Simulation summary

r²SCAN predicts that Sr3WO6 (tristrontium tungstate) (space group P2_1/c) has a formation energy of -3.00 eV per atom.